Simulation summary

r²SCAN+rVV10 predicts that tetragonal W2TaAs in No. 129 has a formation energy from the elements of -0.2 eV/atom.
r2SCAN gives trigonal HgSrSbH in No. 156 a formation energy from the elements of -0.6 eV/atom.